DFT results

compound  symmetry  case  method  remark  result  experimental value
rhodium fluoride RhF3  R-3c  -  r²SCAN  -  static ε_r 6.7  -
delafossite InCuO2  R-3m  at T = 600 K  r²SCAN  -  median mean free path of heat-carrying phonons 61 nm; median group velocity of heat-carrying phonons 2.8 km/s; median τ of heat-carrying phonons 17 ps  -
CoSr2O2Cl2  I4/mmm  -  r2SCAN+U  -  E_f -2.50 eV atom⁻¹  -
CoSb2-type RhP2  -  -  r2SCAN + SOC  The undoped crystal's own electrons and holes change the coefficient by 10 μV/K or more up to 10¹⁹ per cm³ at 600 K and up to 10¹⁹ at 900 K, and the second set's often at heavier doping and lower temperature too. Those values hang on the gap, and on giving electrons and holes the same relaxation time. r2SCAN usually makes a gap too narrow. HSE06 gives these bands a gap of 0.81 eV  S (undoped, 300 K) 584 μV/K; S (undoped, 600 K) 347 μV/K; S (undoped, 900 K) 249 μV/K  -
AsTeS2  P1  -  r2SCAN+rVV10 and r2SCAN  signs depend on the cell's orientation  piezoelectric stress coefficient e31 0.00 C/m²; piezoelectric stress coefficient e32 0.07 C/m²; piezoelectric stress coefficient e33 0.09 C/m²; piezoelectric stress coefficient e34 0.00 C/m²; piezoelectric stress coefficient e35 -0.16 C/m²; piezoelectric stress coefficient e36 0.00 C/m²  -
calcium cobalt scandium oxide Ca5Co2Sc2O12  C2  -  r2SCAN+U and HSE06  signs depend on the cell's orientation  piezoelectric stress coefficient e14 0.03 C/m²; piezoelectric stress coefficient e16 -0.09 C/m²; piezoelectric stress coefficient e21 0.05 C/m²; piezoelectric stress coefficient e22 0.07 C/m²; piezoelectric stress coefficient e23 0.09 C/m²; piezoelectric stress coefficient e25 -0.03 C/m²  -
fluorite-type SrCl2  Fm-3m  at 300 K  r2SCAN+rVV10  -  κ_L 3.4 W/(m·K); isotopically pure lattice thermal conductivity 3.4 W/(m·K); lattice thermal conductivity at a grain size of 100 nm 2.7 W/(m·K); phononic thermal diffusivity 2.4 mm²/s; ρc_v 1.42 MJ/(m³ K); mode-heat-capacity-weighted average anharmonic linewidth as a percentage of frequency 4.2  thermal conductivity 2.2074 W/(m K) (ceramic, 299.01 K, 99% dense, hot pressed with 3 vol% TiO2, corrected for radiation and TiO2, radial heat flow)
ZrP2S6  P42/m  -  r²SCAN  -  √⟨u²⟩ per Cartesian component for Zr at 0 K 0.041 Å; √⟨u²⟩ per Cartesian component for P at 0 K 0.048 Å; √⟨u²⟩ per Cartesian component for S at 0 K 0.058 Å  -
α-Zr  P63/mmc  -  r²SCAN  -  Tc with μ* = 0.10 2.2 K; Tc with μ* = 0.16 0.80 K  -
PdNa2P2O7  C2/c  electrons  r2SCAN + SOC  The electrons are so heavy that they may hop rather than move in bands, which the calculation assumes  Seebeck coefficient (1e+18 cm⁻³ doping, 900 K) -774 μV/K; Seebeck coefficient (1e+19 cm⁻³ doping, 900 K) -575 μV/K; Seebeck coefficient (1e+20 cm⁻³ doping, 900 K) -376 μV/K; Seebeck coefficient (1e+21 cm⁻³ doping, 900 K) -172 μV/K  -
orthorhombic GeS  -  -  r2SCAN+rVV10  -  a-axis CTE at 300 K 12.8 10⁻⁶/K; b-axis CTE at 300 K 11.4 10⁻⁶/K; α_c(300 K) 8.9 10⁻⁶/K  -
MgCu2SiSe2S2  Fmm2  -  r²SCAN  -  effective longitudinal optical phonon frequency 41 meV  -